Q: What does GGA-PBEsol give for a (11-20)-oriented surface of rhombohedral AlGaSe3 [R3c] (12.9 Å thin film) (remark: doubtful: the cells may differ in a second way, such as a distortion that only some of them made, so their differences needn't come from the stated change)?
A: The computed smallest direct gap is 1.058 eV.

Q: What does vdW-DF3-opt2 give for the (11-20) surface of MgPbF6 [R-3] (13.3 Å film)?
A: The computed smallest direct gap is 2.582 eV.

Task: estimate the HSE result for the (11-20) surface of ScInSe2 [R3m] (3.8 Å film).
Answer: computed smallest direct gap 2.659 eV

Task: estimate the r²SCAN result for a (11-20)-oriented surface of trigonal BaO6RhTa [P312] (5.3 Å thin film).
Answer: computed smallest direct gap 0.757 eV

Q: What does HSE06@PBE give for an ultrathin sheet of hexagonal AlSe (aluminium monoselenide) [P6_3mc] (2-layer slab)?
A: The computed smallest direct gap is 3.270 eV.

Task: estimate the HSE result for the (11-20) surface of LiSnBr3 [R3c] (7.2 Å film).
Answer: computed smallest direct gap 3.818 eV

Task: estimate the r²SCAN result for a (010)-oriented surface of orthorhombic CdHg2S3 [Imm2] (12.4 Å thin film).
Answer: computed smallest direct gap 1.048 eV

Task: estimate the optB86b-vdW result for a (001)-oriented surface of orthorhombic GeO4Sn [Pmmm] (9.8 Å thin film).
Answer: computed smallest direct gap 1.055 eV

Task: estimate the HISS+SOC result for a (100)-oriented surface of monoclinic Cs2S4Sn2Sr [C2/m] (7.9 Å thin film).
Answer: computed smallest direct gap 2.653 eV

Task: estimate the sX-LDA result for a (11-20) film of RbBS2 (about 8 Å thick, with K for the outermost Rb).
Answer: computed smallest direct gap 3.482 eV

Task: estimate the HSE result for a (10-10)-oriented surface of trigonal Br3FrRb2 [P-3m1] (12.8 Å thin film).
Answer: computed smallest direct gap 3.887 eV

Q: What does vdW-DF-cx give for the (100) surface of Ba2CdB2O6 [C2/m] (12.7 Å film)?
A: The computed smallest direct gap is 2.379 eV.

Q: What does DFT-LDA give for an ultrathin sheet of orthorhombic InS6Sb3 [Cmc2_1] (1 ML)?
A: The computed smallest direct gap is 1.376 eV.

Q: What does HSE give for tetragonal Br5Fr2NbSe [I4mm]?
A: The computed smallest direct gap is 2.494 eV.

Q: What does HSE give for monoclinic AlAs2In2Sb [Cm]?
A: The computed smallest direct gap is 0.741 eV and the hole mass (harmonic mean over directions) is 0.129 m_e.

Task: estimate the GGA-PBEsol result for a (100)-oriented surface of tetragonal GeHgK2Se4 [I-42m] (7.9 Å thin film).
Answer: computed smallest direct gap 1.952 eV

Q: What does GGA-PBEsol give for a (110)-oriented surface of cubic CaO6Ra2W [Fm-3m] (6.0 Å thin film)?
A: The computed smallest direct gap is 2.654 eV.

Q: What does N12-SX give for a (100)-oriented surface of tetragonal Pb4SSe4Sn [I4/m] (4.8 Å thin film)?
A: The computed smallest direct gap is 0.889 eV.

Task: estimate the HSE result for a (100)-oriented surface of tetragonal AgGaMg2Se4 [I-42m] (8.9 Å thin film).
Answer: computed smallest direct gap 2.092 eV

Q: What does GGA-PBEsol give for a (100)-oriented surface of orthorhombic GeSi [Pmma] (7.8 Å slab, dangling bonds saturated with H)?
A: The computed smallest direct gap is 0.992 eV.

Q: What does DFT-LDA give for an ultrathin sheet of monoclinic HfS4Se4Sn3 [Cm] (2-layer slab)?
A: The computed smallest direct gap is 0.474 eV.

Task: estimate the GGA-PBEsol result for a (11-20)-oriented surface of trigonal HgSeSn [P3m1] (4.1 Å thin film).
Answer: computed smallest direct gap 0.860 eV

Q: What does HSE give for a (110)-oriented film of CaSnO3 (calcium metastannate) (slab thickness of about 12 Å, indexed in the ordered cell, Ca atoms nearest the surface replaced with Ba) (remark: doubtful: the cells may differ in a second way, such as a distortion that only some of them made, so their differences needn't come from the stated change)?
A: The computed smallest direct gap is 3.638 eV.

Q: What does HSE give for orthorhombic Au2BaGeTe4 [I222]?
A: The computed smallest direct gap is 0.588 eV.